Computed values

* hexagonal Zr3Ru3SiP2 (P-62m): DFT-r2SCAN elastic stiffness C11 365 GPa, elastic stiffness C12 129 GPa, elastic stiffness C13 162 GPa, elastic stiffness C33 327 GPa, elastic stiffness C44 118 GPa
* LaMo2SbO9 (C2/c): DFT-r2SCAN elastic stiffness C46 0.8 GPa
* orthorhombic lithium metasilicate (Cmc21): DFT-r2SCAN elastic stiffness C44 76.1 GPa, elastic stiffness C55 57.4 GPa, elastic stiffness C66 42.0 GPa
* In2Al4O9 (P-3c1): DFT-r2SCAN elastic stiffness C11 408 GPa, elastic stiffness C12 171 GPa, elastic stiffness C13 119 GPa, elastic stiffness C33 384 GPa, elastic stiffness C44 92.2 GPa, elastic stiffness C14 22.2 GPa
* monoclinic C4H8Cl2CuN2O4 (C2/c): r²SCAN+rVV10 elastic stiffness C46 -3.9 GPa
* Co5Ni3Al18 (Cm): DFT-r2SCAN elastic stiffness C44 86.8 GPa, elastic stiffness C55 103 GPa, elastic stiffness C66 99.8 GPa, elastic stiffness C15 -5.5 GPa, elastic stiffness C25 7.7 GPa, elastic stiffness C35 -10.9 GPa
* orthorhombic LaAg7Zn5 (Imm2): DFT-r2SCAN elastic stiffness C44 20.4 GPa, elastic stiffness C55 18.0 GPa, elastic stiffness C66 14.1 GPa
* GeSb (C2/m): r²SCAN+rVV10 elastic stiffness C44 18.5 GPa, elastic stiffness C55 16.6 GPa, elastic stiffness C66 42.6 GPa, elastic stiffness C15 14.1 GPa, elastic stiffness C25 7.5 GPa, elastic stiffness C35 10.7 GPa